Calculated properties

With DFT (PBEsol), we obtain for Pd5Pt3 (space group Cmm2, No. 35) (-1% isotropic strain within the (001) plane) a distance from palladium to the furthest atom in its first coordination sphere of 2.793 Å and an ε⊥ (normal to the (001) plane) of 1.278 %.